| Formula | Case | Functional | Remark | Computed mean energy of the second-lowest minority-spin As p level in the gap (above the valence band edge) [eV] | Computed bottom of the second-lowest minority-spin As p level in the gap (above the valence band edge) [eV] | Computed top of the second-lowest minority-spin As p level in the gap (above the valence band edge) [eV] | Filling of the second-lowest minority-spin As p level in the gap [%] | Share on As of the second-lowest minority-spin As p level in the gap [%] |
|---|---|---|---|---|---|---|---|---|
| HfS2 in space group P-3m1 doped to 6.2×10²⁰ cm⁻³ with As on the S sublattice (2.08% of sites) | ordered uncharged dopants in a bulk layered crystal, r2SCAN+rVV10-optimized lattice of the undoped material, spin-orbit effects ignored | LAK on r2SCAN+rVV10 geometries | not checked against measurements; the valence band edge is ill-defined | 0.93 | 0.87 | 0.97 | 0.0 | 34 |